water-induced Si–O bond scission in aqueous Si(OH)3-OSiH3 (a molecular model of SiO2), associative pathway in pure water, 3 extra explicit H2O / ωB97M-V/C-PCM//B3LYP-D4 (remark: this method missed its lab check) / free energy of the pre-reaction complex with respect to the isolated reactants at 25 °C: 8.9 kJ/mol / ΔG of the first intermediate (adduct) vs. separated reactants at 25 °C: 59.1 kJ/mol / G_rel of intermediate 2 (adduct, 25 °C, reference: reactants at infinite separation): 92.6 kJ/mol / Gibbs free energy of the third intermediate (adduct) relative to the separated reactants at 25 °C: 74.7 kJ/mol / ΔG(TS4) vs. separated reactants (Si–O cleavage, 25 °C): 75.4 kJ/mol / relative free energy of the product complex (PC) at 25 °C, with the sum of the isolated reactants set to zero: 28.7 kJ/mol
Si-N bond breaking in silicon nitride (modeled by the cluster Si(NHSiH3)2F-NHSiH3) by H2O with assistance from 1,2-ethanediamine in aqueous solution, extra explicit waters: 3, etchant: 1 M, mechanism: associative / LC-ωPBE-D3(BJ)/SMD//B3LYP-D4 (remark: this method missed its lab check) / free energy of the pre-reaction complex with respect to the isolated reactants at 25 °C: 27.4 kJ/mol / Gibbs free energy change at 25 °C from the separated reactants to transition state 1 (Si-O bond-forming step): 49.4 kJ/mol / ΔG of the first intermediate (adduct) vs. separated reactants at 25 °C: 28.7 kJ/mol / G_rel of intermediate 2 (adduct, 25 °C, reference: reactants at infinite separation): 6.5 kJ/mol / Gibbs free energy change at 25 °C from the isolated reactants to the third transition state (transfer of hydrogen): 25.7 kJ/mol / Gibbs free energy of the third intermediate (adduct) relative to the separated reactants at 25 °C: 11.1 kJ/mol
amorphous SiO2 with 4.1 OH groups/nm², C atom (in C7H8OSi; bonded to H and 2 C; one of 5 alike) of the adsorbed product of the step O-H* + O-SiPh(OMe)2* → (O)2SiPh(OMe)* + MeOH (earlier: SiPh(OMe)3 binds at O-H and loses OMe as MeOH), surface concentration Γ = 0.69 nm⁻² / r2SCAN on r2SCAN+rVV10 geometries (remark: one small patch, and a learned potential made the glass; the surface is metastable, as it has a lower form; the product may have lower forms) / ground-state q_Bader(C): -0.05 e / C Bader charge (core-hole state, incl. hole charge): -1.22 e / gain in QTAIM electron population of the adsorbate due to the core hole (exaggerates the charge transfer): 0.08 / range of initial-state C 1s core-level shifts among like atoms (max − min): 0.19 eV
first intermediate in the aqueous cleavage of the Si-N bond of Si(NH2)3-NHCH3 (a cluster model of SiCN) by HF with H3O⁺, 3 further explicit waters, etchant at 1 mol/L, its parts already together, associative path; at this point: adduct / ωB97M-V/SMD//B3LYP-D4 / Wiberg bond order between the central Si and the leaving N: 0.51 / central Si atomic charge (IAO): 1.73 e / leaving-nitrogen IAO charge: -0.64 e / Wiberg bond order of the new Si–O bond: 0.48